Computed values

formula & space group & theory & magnetic moment [μB/atom] \\
\hline
VCa$_{2}$O$_{3}$Cl & #129 & r2SCAN & 0.00 \\